Calculated properties

[r2SCAN+rVV10] B1-phase ZnO with Li occupying 4.17% and Ga occupying 4.17% of cation sites, stress-free, one quasi-random Zn44Li2Ga2O48 cell (remark: this method missed its lab check): energy referenced to the wurtzite polymorph = 132.4 meV per formula unit
[r²SCAN] La-doped zinc-blende Al0.83Sc0.17N (12.5% of cations replaced), stress-free, one quasi-random Al34Sc8La6N48 cell (remark: not checked against measurements): energy referenced to the wurtzite polymorph = 70.4 meV per formula unit
[r²SCAN] rock-salt AlN with 6.25% Zr substitution and 2.08% compensating cation vacancies (both per cation site), stress-free, one quasi-random Al44Zr3N48 cell (remark: the same calculation in r2SCAN+rVV10 missed its lab check): energy referenced to the wurtzite polymorph = 290.6 meV per formula unit
[HSE06 on r2SCAN+rVV10 geometries] layered hexagonal (held flat) Al0.75Sc0.25N with Gd on 8.33% of the cation sites, stress-free, one quasi-random Al32Sc12Gd4N48 cell (remark: not checked against measurements): energy referenced to the wurtzite polymorph = 137.3 meV per formula unit
[r²SCAN] B1-phase AlN with Zn occupying 25% and Ti occupying 25% of cation sites, stress-free, one quasi-random Al24Zn12Ti12N48 cell (remark: the same calculation in r2SCAN+rVV10 missed its lab check): energy referenced to the wurtzite polymorph = 260.6 meV per formula unit
[r2SCAN+rVV10] layered hexagonal (held flat) GaN with Gd on 16.7% of the cation sites, stress-free, one quasi-random Ga40Gd8N48 cell (remark: not checked against measurements): energy referenced to the wurtzite polymorph = 375.8 meV per formula unit
[HSE06 on r2SCAN+rVV10 geometries] rock salt Al0.67Sc0.33N with Y on 12.5% of the cation sites, stress-free, one quasi-random Al26Sc16Y6N48 cell (remark: the same calculation in r2SCAN+rVV10 missed its lab check): energy referenced to the wurtzite polymorph = 146.1 meV per formula unit
[DFT-LDA] Sc-doped zinc-blende GaN (25% of cations replaced), stress-free, one quasi-random Ga36Sc12N48 cell (remark: not checked against measurements): energy referenced to the wurtzite polymorph = 19.3 meV per formula unit
[DFT-LDA] layered hexagonal (held flat) Al0.75Sc0.25N with La on 8.33% of the cation sites, stress-free, one quasi-random Al32Sc12La4N48 cell (remark: not checked against measurements): energy referenced to the wurtzite polymorph = 132.8 meV per formula unit
[r²SCAN] rock salt AlN with Zn on 16.7% of the cation sites and V on 8.33% of the cation sites, stress-free, one quasi-random Al36Zn8V4N48 cell (remark: the same calculation in r2SCAN+rVV10 missed its lab check): energy referenced to the wurtzite polymorph = 395.6 meV per formula unit
[r²SCAN] zinc blende Zn0.67Mg0.33O with uncompensated vacancies on 6.25% of the O sites, stress-free, one quasi-random Zn32Mg16O45 cell (remark: not checked against measurements): energy referenced to the wurtzite polymorph = 28.5 meV per formula unit
[r2SCAN+rVV10] Gd-doped zinc-blende AlN (8.33% of cations replaced), stress-free, one quasi-random Al44Gd4N48 cell (remark: not checked against measurements): energy referenced to the wurtzite polymorph = 55.9 meV per formula unit
[r2SCAN+rVV10] Mg-doped rocksalt ZnO with 25% of the cation sites substituted, stress-free, one quasi-random Zn36Mg12O48 cell (remark: this method missed its lab check): energy referenced to the wurtzite polymorph = 49.4 meV per formula unit
[HSE06 on r2SCAN+rVV10 geometries] ZB ZnO containing 25% lithium and 25% scandium (cation basis), stress-free, one quasi-random Zn24Li12Sc12O48 cell (remark: not checked against measurements): energy referenced to the wurtzite polymorph = 61.3 meV per formula unit
[r²SCAN] zinc-blende phase of Al0.75Sc0.25N in which beryllium substitution for 6.25% of the cations is compensated by vacancies on 2.08% of the nitrogen sublattice, stress-free, one quasi-random Al33Sc12Be3N47 cell (remark: not checked against measurements): energy referenced to the wurtzite polymorph = 95.8 meV per formula unit
[r2SCAN+rVV10] Gd-doped rocksalt Ga0.75Sc0.25N with 12.5% of the cation sites substituted, stress-free, one quasi-random Ga30Sc12Gd6N48 cell (remark: this method missed its lab check): energy referenced to the wurtzite polymorph = 369.8 meV per formula unit
[HSE06 on r2SCAN+rVV10 geometries] Sc-doped zinc-blende AlN (33.3% of cations replaced), stress-free, one quasi-random Al32Sc16N48 cell (remark: not checked against measurements): energy referenced to the wurtzite polymorph = 106.9 meV per formula unit
[HSE06 on r2SCAN+rVV10 geometries] ZB GaN containing 8.33% calcium and 8.33% hafnium (cation basis), stress-free, one quasi-random Ga40Ca4Hf4N48 cell (remark: not checked against measurements): energy referenced to the wurtzite polymorph = 35.4 meV per formula unit
[GGA-PBEsol] Ca/Ti co-substituted AlN in the layered hexagonal phase, kept flat, with cation-site fractions of 12.5% and 12.5%, respectively, stress-free, one quasi-random Al36Ca6Ti6N48 cell (remark: not checked against measurements): energy referenced to the wurtzite polymorph = 126.1 meV per formula unit
[r²SCAN] zinc blende GaN with Mg on 4.17% of the cation sites and O on 4.17% of the anion sites, stress-free, one quasi-random Ga46Mg2N46O2 cell (remark: not checked against measurements): energy referenced to the wurtzite polymorph = 16.8 meV per formula unit
[r²SCAN] layered hexagonal (held flat) Ga0.75Sc0.25N with O on 6.25% of anion sites and compensating vacancies on 2.08% of cation sites, stress-free, one quasi-random Ga35Sc12N45O3 cell (remark: not checked against measurements): energy referenced to the wurtzite polymorph = 254.5 meV per formula unit
[HSE06 on r2SCAN+rVV10 geometries] ZB AlN containing 8.33% calcium and 8.33% silicon (cation basis), stress-free, one quasi-random Al40Ca4Si4N48 cell (remark: not checked against measurements): energy referenced to the wurtzite polymorph = 32.1 meV per formula unit
[DFT-LDA] zinc-blende-structured Al0.83Sc0.17N with 4.17 compensating cation vacancies per 100 cation sites and 4.17 compensating N vacancies per 100 N sites, stress-free, one quasi-random Al38Sc8N46 cell (remark: not checked against measurements): energy referenced to the wurtzite polymorph = 72.4 meV per formula unit
[r2SCAN+rVV10] germanium-doped, cation-deficient Zn0.67Mg0.33O, hexagonal BN-like polymorph with planarity enforced, 2.08% dopant and 2.08% compensating vacancies on cation sites, stress-free, one quasi-random Zn30Mg16GeO48 cell (remark: not checked against measurements): energy referenced to the wurtzite polymorph = 22.1 meV per formula unit